Computed values

r²SCAN predicts that the lithium magnesium technetium silicide LiMgTcSi (space group P4/nmm) has a ΔHf of -0.18 eV per atom.
r²SCAN gives Sc2(CN2)3 (space group P6/mmm) a ΔHf of -0.81 eV per atom.
HSE gives Hg2SiTe4 (space group I-4) a ΔHf of -0.21 eV per atom.
HSE predicts that the magnesium chromium molybdenum oxide MgCrMoO4 (space group C2) has a ΔHf of -2.26 eV per atom.
r2SCAN+rVV10 gives the gold thallium bromide AuTl2Br (space group I4/mcm) a ΔHf of -0.35 eV per atom.
r2SCAN+rVV10 gives the lithium silver telluride LiAgTe (space group F-43m) a ΔHf of -0.61 eV per atom.
r²SCAN predicts that LiBeBO3 (space group P63/m) has a ΔHf of -2.64 eV per atom.
GGA-PBEsol predicts that intermetallic LiCaHg (space group P-6m2) has a ΔHf of -0.38 eV per atom.
r²SCAN predicts that ScZrFe4Si4 (space group P4/mmm) has a ΔHf of -0.55 eV per atom.
r²SCAN gives AgZn2InS4 (space group I-42m) a ΔHf of -0.76 eV per atom.
r2SCAN+rVV10 predicts that Rb2PdBr4 (space group P4/mmm) has a ΔHf of -1.33 eV per atom.
r²SCAN gives Mg3B5C (space group P-62m) a ΔHf of -0.18 eV per atom.
r²SCAN predicts that LiMoCrAl5 (space group P4/mmm) (no spin) has a ΔHf of -0.16 eV per atom.
r²SCAN predicts that ordered Rb0.5Na0.5BeP (space group P-3m1) has a ΔHf of -0.54 eV per atom.
GGA-PBE predicts that Y3CuC4 (space group Immm) has a ΔHf of -0.20 eV per atom.
r²SCAN predicts that intermetallic ZrPd5 (space group Cmmm) has a ΔHf of -0.62 eV per atom.
rev-vdW-DF2 gives Tl2PtAs2S6 (space group P-3) a ΔHf of -0.31 eV per atom.
r2SCAN+rVV10 predicts that the sodium fluoride NaF (space group Cmme) has a ΔHf of -2.94 eV per atom. Measurements on NaF (villiaumite, Fm-3m) find a formation enthalpy of -576.6 kJ/mol, or -2.988 eV/atom.
r²SCAN predicts that intermetallic HfHg (space group P4/mmm) has a ΔHf of -0.08 eV per atom.
r²SCAN gives the cesium nickel mercury selenide CsNi3HgSe2 (space group R-3m) a ΔHf of -0.44 eV per atom.
r2SCAN+rVV10 predicts that the rubidium iridium telluride RbIrTe2 (space group R-3m) has a ΔHf of -0.61 eV per atom.
r2SCAN+rVV10 gives CaSbBr (space group P4/nmm) a ΔHf of -1.53 eV per atom.
r²SCAN gives Bi12TiO20 (space group I23) a ΔHf of -1.49 eV per atom.
r²SCAN predicts that the lanthanum magnesium phosphide La2Mg3P4 (space group P63/mmc) has a ΔHf of -1.25 eV per atom.
r²SCAN gives the scandium tantalum carbide ScTa3C4 (space group Pm-3m) a ΔHf of -0.78 eV per atom.
r2SCAN+rVV10 gives ZrTe (space group P-6m2) a ΔHf of -1.07 eV per atom.
r²SCAN predicts that the tungsten phosphide WP (space group P63/mmc) has a ΔHf of -0.35 eV per atom.
r²SCAN gives AlGeSe (space group R-3m) a ΔHf of -0.59 eV per atom.
r²SCAN gives the lithium bismuth telluride LiBiTe2 (space group P4mm) a ΔHf of -0.54 eV per atom.
r²SCAN predicts that the holmium beryllium silicide HoBeSi (space group P63/mmc) has a ΔHf of -0.70 eV per atom.
r2SCAN+rVV10 predicts that NaCuSb2S4 (space group Pmn21) has a ΔHf of -0.52 eV per atom.
HSE06+D3 gives the cadmium indium gallium sulfide CdInGaS4 (space group R3m) a ΔHf of -0.71 eV per atom.